Calculated properties

Formula  Space group  System  Method  Result
CuGaOTe  P3m1  at 1.5 GPa  DFT (PBEsol)  density of states within about 0.2 eV of the Fermi energy 0.486 states/eV per atom; average Fermi velocity 4.457 10⁵ m/s
K<sub>2</sub>ZnHgBr<sub>6</sub> (potassium zinc mercury bromide)  No. 123  at 4.5 gigapascals  DFT (PBEsol)  density of states within about 0.2 eV of the Fermi energy 0.056 states/eV per atom
Fe<sub>3</sub>NiAs<sub>4</sub> (iron nickel arsenide)  No. 6  at the lattice parameters of Fe<sub>3</sub>NiP<sub>4</sub>  DFT (PBEsol)  density of states within about 0.2 eV of the Fermi energy 0.371 states/eV per atom
V<sub>2</sub>H (divanadium hydride)  No. 12  (001) biaxial strain, ε = -3%  DFT (PBEsol)  density of states within about 0.2 eV of the Fermi energy 0.699 states/eV per atom; average Fermi velocity 3.674 10⁵ m/s